DFT results

At the rev-vdW-DF2 level, FePt2Ni (P4/mmm) (uniaxial strain ∥ [001]: -2.25%, transverse dimensions constant) shows a density of states within about 0.2 eV of the Fermi level of 0.945 states/eV per atom, a mean Fermi velocity of 3.084 10⁵ m/s, a spin polarisation near the Fermi level of -55.83 %, a largest spin moment on one atom of 3.060 μB, an energy relative to the unstrained cell of 6.771 meV/atom and a uniaxial stress, positive in tension of -7.111 GPa. According to BEEF-vdW, HfIr2B2 (I4/mmm) (on the lattice of HfCo2B2) has a density of states within about 0.2 eV of the Fermi level of 0.387 states/eV per atom. At the DFT-LDA level, aluminum diboride (P6/mmm) (-0.5% strain applied along the [0001] axis) shows a density of states within about 0.2 eV of the Fermi level of 0.120 states/eV per atom, an energy relative to the unstrained cell of 0.296 meV/atom and a uniaxial stress, positive in tension of -2.255 GPa. According to r2SCAN meta-GGA, Sc2TaNbGe2 (P-4m2) has a density of states within about 0.2 eV of the Fermi level of 0.921 states/eV per atom, a Drude plasma energy (mean over directions) of 3.290 eV, a Drude plasma energy (in the basal plane) of 3.336 eV, a Drude plasma energy (along c) of 3.198 eV, a resistivity times mean free path, ρλ (mean over directions) of 12.41 10⁻¹⁶ Ω m² and a resistivity times mean free path, ρλ (in the basal plane) of 12.82 10⁻¹⁶ Ω m². According to WC, Sc3GeTe2 (Immm) has a density of states within about 0.2 eV of the Fermi level of 0.423 states/eV per atom. According to rMS-RPBEl, CrB-type YSi (Cmcm) has a density of states within about 0.2 eV of the Fermi level of 0.508 states/eV per atom and a mean Fermi velocity of 4.449 10⁵ m/s. According to optB88-vdW, IrPtCuGa (F-43m) has a density of states within about 0.2 eV of the Fermi level of 0.359 states/eV per atom and a mean Fermi velocity of 5.958 10⁵ m/s. At the HSE06 hybrid DFT level, NbNiCuAl (P6_3mc) shows a density of states within about 0.2 eV of the Fermi level of 0.329 states/eV per atom. According to HSE06+D3(BJ), VSTe (P-6m2) has a density of states within about 0.2 eV of the Fermi level of 0.206 states/eV per atom, a spin polarisation near the Fermi level of -30.11 % and a largest spin moment on one atom of 1.393 μB. According to MS0, Ti2C (R-3m) has a density of states within about 0.2 eV of the Fermi level of 0.657 states/eV per atom and a mean Fermi velocity of 2.997 10⁵ m/s. According to PBEsol+SOC, PdFeOTe (P4/nmm) (-1% strain applied along the [110] axis) has a density of states within about 0.2 eV of the Fermi level of 0.792 states/eV per atom, a largest spin moment on one atom of 2.802 μB and a largest orbital moment on one atom, in size of 0.076 μB. According to PBEsol+U, BaAg5 (F-43m) has a density of states within about 0.2 eV of the Fermi level of 0.602 states/eV per atom. At the HISS level, W3Rh (Pm-3m) (keeping the W3Ag lattice) shows a density of states within about 0.2 eV of the Fermi level of 0.777 states/eV per atom and a mean Fermi velocity of 6.291 10⁵ m/s. According to DFT-LDA, delafossite PdCoO2 (-1.2% biaxial strain parallel to (0001)) has a density of states within about 0.2 eV of the Fermi level of 0.151 states/eV per atom, a mean Fermi velocity of 5.562 10⁵ m/s, an energy relative to the unstrained cell of 4.032 meV/atom and a mean in-plane stress, positive in tension of -5.286 GPa. At the r2SCAN+rVV10 level, VPt2Ag (P4/mmm) shows a density of states within about 0.2 eV of the Fermi level of 0.676 states/eV per atom and a mean Fermi velocity of 4.904 10⁵ m/s. At the r2SCAN meta-GGA level, ZrAgZn (P-6m2) shows a density of states within about 0.2 eV of the Fermi level of 0.540 states/eV per atom and a mean Fermi velocity of 4.335 10⁵ m/s. At the r2SCAN+SOC level, CaLa2Te3 (P-3m1) (+3.6% shear strain between [0001] and [1-100]) shows a density of states within about 0.2 eV of the Fermi level of 0.448 states/eV per atom, an energy relative to the unstrained cell of 5.706 meV/atom and a shear stress of 1.519 GPa. According to DFT-LDA, SrPb2Bi (P4/mmm) (-1.6% biaxial strain in the (110) plane) has a density of states within about 0.2 eV of the Fermi level of 0.567 states/eV per atom, a mean Fermi velocity of 6.151 10⁵ m/s, an energy relative to the unstrained cell of 4.241 meV/atom and a mean in-plane stress, positive in tension of -1.409 GPa. According to AM05, Ta2PdAuAl2 (C2/m) has a density of states within about 0.2 eV of the Fermi level of 0.579 states/eV per atom. According to DFT (PBEsol), indium monotelluride (Fm-3m) (+1.2% biaxial strain parallel to (111)) has a density of states within about 0.2 eV of the Fermi level of 0.471 states/eV per atom, a mean Fermi velocity of 9.876 10⁵ m/s, an energy relative to the unstrained cell of 1.609 meV/atom and a mean in-plane stress, positive in tension of 0.724 GPa. At the WC level, LiSrZnF6 (P312) (+1.5% biaxial strain in the (0001) plane) shows a density of states within about 0.2 eV of the Fermi level of 1.073 states/eV per atom, an energy relative to the unstrained cell of 1.033 meV/atom and a mean in-plane stress, positive in tension of 1.073 GPa. At the MS-PBEl level, D1a WNi4 (uniaxial strain ∥ [110]: +2.4%, transverse dimensions constant) shows a density of states within about 0.2 eV of the Fermi level of 0.934 states/eV per atom. According to HSE06 hybrid DFT, MgTaRh2 (P4/mmm) (remark: doubtful: it relaxed to a cell whose proportions differ from the given one's by over 8%) has a density of states within about 0.2 eV of the Fermi level of 0.404 states/eV per atom and a mean Fermi velocity of 6.282 10⁵ m/s. At the DFT (PBEsol) level, Pd6Te3Se (R3) shows a density of states within about 0.2 eV of the Fermi level of 0.315 states/eV per atom.